Simulation summary

compound  space group  system  experimental value  functional  remark  result
Mg6Cu16Si7  Fm-3m  gap: HSE06, wavelength: 365, period: 100, width: 30, height: 150  -  Meep, on PBEsol  -  WGP extinction ratio at 365 nm 28.6 dB; WGP transmittance at 365 nm 71 %
HgInPSe  R3m  -  -  Boltzmann equation in r2SCAN+rVV10  -  off-diagonal fraction κOD/κL at 300 K (BTE, r2SCAN) 3.22 %; lattice thermal conductivity anisotropy ratio κ_max/κ_min at 300 K (BTE, r2SCAN) 1.94; lowest directional κL at 300 K (r2SCAN, phonon BTE) 1.13 W m⁻¹ K⁻¹; r2SCAN BTE mode-averaged phonon linewidth normalized by frequency at 300 K 4.52 %; mean phonon thermal conductivity κph at 300 K calculated using r2SCAN with van der Waals corrections 1.84 W m⁻¹ K⁻¹
huntite-type LaFe3(BO3)4  -  -  -  r2SCAN+U  without scattering by spins  κL along a at 600 K (BTE, r2SCAN+U) 2.40 W m⁻¹ K⁻¹; lattice thermal conductivity along the b axis at 600 K (BTE, r2SCAN+U) 2.40 W m⁻¹ K⁻¹; lattice thermal conductivity along the c axis at 600 K (BTE, r2SCAN+U) 2.09 W m⁻¹ K⁻¹; largest eigenvalue of κ_lat (r2SCAN+U, phonon BTE, T = 600 K) 2.40 W m⁻¹ K⁻¹; κl,avg (600 K, isotopically pure, BTE, r²SCAN+U) 2.32 W m⁻¹ K⁻¹
VS2Br2  P-1  -  -  r2SCAN+rVV10  -  total magnetic moment per atom 0.00 μB/atom
CrN2  P63/mmc  (20-23) surface, no spin  -  r²SCAN  may be polar  surface energy σ 2.77 J m⁻²
CuAu-type CuInS2  -  -  CuInS2 (chalcopyrite, I-42d): thermal conductivity 0.037 W/(cm K)  r²SCAN  -  r2SCAN phonon thermal conductivity in the a direction at 300 K from Boltzmann transport theory 9.98 W m⁻¹ K⁻¹; κL along b at 300 K (r2SCAN, phonon BTE) 9.98 W m⁻¹ K⁻¹; lattice thermal conductivity κL in the c direction at 300 K from the phonon BTE with the r2SCAN functional 8.53 W m⁻¹ K⁻¹; mean free path above which phonons carry half of the heat at 300 K (Boltzmann transport, r²SCAN) 181.7 nm; Tr(κL)/3 of the isotopically pure material at 300 K (BTE, r2SCAN functional) 9.55 W m⁻¹ K⁻¹; relative weight of four-phonon processes in the scattering of heat-conducting phonons at 300 K (r2SCAN Boltzmann transport) 22.6 %
SrSc2S4  Pnma  -  -  r2SCAN+rVV10  -  r2SCAN phonon thermal conductivity in the a direction at 300 K from Boltzmann transport theory 3.11 W m⁻¹ K⁻¹; κL along b at 300 K (r2SCAN, phonon BTE) 6.51 W m⁻¹ K⁻¹; lattice thermal conductivity κL in the c direction at 300 K from the phonon BTE with the r2SCAN functional 3.01 W m⁻¹ K⁻¹; mean free path above which phonons carry half of the heat at 300 K (Boltzmann transport, r²SCAN) 26.8 nm; Tr(κL)/3 of the isotopically pure material at 300 K (BTE, r2SCAN functional) 4.24 W m⁻¹ K⁻¹; relative weight of four-phonon processes in the scattering of heat-conducting phonons at 300 K (r2SCAN Boltzmann transport) 5.2 %
MgSnAsP  I2_12_12_1  -  -  r2SCAN's bands fitted to HSE06's (with spin-orbit coupling)  -  HSE06+SOC band gap of the bands used 1.65 eV
Fe7Ti5O18  P1  -  -  r2SCAN+U+rVV10, with HSE06's ε∞  -  g33,max 25.4 mV m/N; maximum thickness-mode coupling k_t² for longitudinal bulk acoustic waves 1.0 %; max. thickness-shear k² 1.1 %; maximum piezoelectric energy-harvesting FOM (e31,f)²/(ε_0ε_r) 1.1 GPa
Mn5As4  Cmc2_1  -  -  r2SCAN+DMFT at 600 K with no U on the anions and a fixed double counting  -  T_vis of a 10 nm metal film from DMFT 25 %; band gap in the paramagnetic state (DMFT optics) 0.0 eV; ratio of DMFT to DFT optical spectral weight up to 0.5 eV 74 %; DMFT absorption coefficient at 5000 nm 19.4 per μm; DMFT reflectance at 5000 nm 77 %; α_sol (flat surface, DMFT) 44.9 %
ε-FeSi  P213  -  FeSi (phase not stated): saturation moment per atom 0.1 μB (5 K, disordered alloy, per Fe atom, magnetisation measurements)  r²SCAN  the magnetic order is undecided  maximum local magnetic moment 1.50 Bohr magnetons; magnetic polarization J 0.00 T; unsigned degree of spin polarisation at EF 0.00 %; energy of the lowest non-ferromagnetic order relative to the ferromagnetic state -3 meV per magnetic atom
BiAl2Se4  P4/nnc  -  -  r2SCAN+rVV10  -  theoretical density 5.09 g cm⁻³; ΔE vs. competing phases -38 meV per atom; cohesion energy 3.83 eV atom⁻¹
K2CuAs  Cmcm  -  -  MPB, on r2SCAN with the gap of HSE06  -  min. pitch of two adjacent waveguides operating at 1550 nm 1494 nm
ZrNi3Ge2  C2/m  -  -  r²SCAN  the magnetic order is undecided  total magnetic moment per atom 0.00 μB/atom
Sr2RuH6  Fm-3m  temperature: 300  -  Boltzmann equation in PET-MAD, on a structure that the potential relaxed and DFT didn't  -  isotropic average of the lattice thermal conductivity κl at 300 K from MLP-based BTE calculations 16.77 W m⁻¹ K⁻¹; largest principal value of the lattice thermal conductivity tensor at 300 K (machine learning interatomic potential, phonon BTE) 16.77 W m⁻¹ K⁻¹; phonon thermal conductivity κph in the direction where it is lowest, from the Boltzmann equation with an ML potential at 300 K 16.77 W m⁻¹ K⁻¹; κL,max/κL,min at 300 K (MLIP, BTE) 1.00; average lattice thermal conductivity without isotope scattering at 300 K from the Boltzmann transport equation with a machine-learned interatomic potential 17.95 W m⁻¹ K⁻¹; mean relative phonon linewidth at 300 K (BTE, machine-learning potential) 3.94 %
RbMg4Bi3  P4/mmm  (001) surface  -  r2SCAN+rVV10  may be polar  surface energy σ 0.45 J m⁻²
NdAu6Si2  P4/mmm  -  -  r²SCAN  -  theoretical density 13.87 g cm⁻³; ΔE vs. competing phases 11 meV per atom; N(EF) 0.33 per eV per atom
Sc3PbC  Pm-3m  -  -  r2SCAN+rVV10  -  K0 106 GPa
Cs2HgGeTe4  I-42m  -  -  HSE06  -  calculated energy gap 1.19 eV
TiSn2O6  P4_2/mnm  -  -  MPB, on r2SCAN with the gap of HSE06  -  minimum wavelength for anomalous GVD in a waveguide 628 nm
MnNiSi2  P2_1/m  -  -  r²SCAN  -  K0 148 GPa
Zr2N  P4_2/mnm  -  -  r2SCAN, with independent particles  -  film k at 365 nm 2.26; film RI at 365 nm 2.38
BaFeF4  Cmc21  (041) surface  -  r²SCAN  may be polar  surface energy σ 0.50 J m⁻²
TiSnO4  Cmmm  -  -  r²SCAN  -  shear modulus 109 GPa; Young's modulus 280 GPa